First-principles data

| Formula | Symmetry | Case | Method | E_g (RPBE) [eV] |
|---|---|---|---|---|
| Fe2GaB2 | Cmmm, #65 | compare: mixture | RPBE | 0.00 |
| K3Au | Cmcm | compare: mixture | RPBE | 0.00 |
| Ta7PtB8 | Pmmn, #59 | compare: mixture | RPBE | 0.00 |
| NaRh5P3 | P4/nmm, #129 | compare: mixture | RPBE | 0.00 |
| SrY2Zr6N9 | C2/m, #12 | compare: mixture | RPBE | 0.00 |
| CsBa11Th4Au24Zn8 | P6/mmm | compare: mixture | RPBE | 0.00 |
| Sc4Hf2Ta4SnC8 | P2/m, #10 | compare: mixture | RPBE | 0.00 |
| Pa2Ni9P | Immm | compare: mixture | RPBE | 0.00 |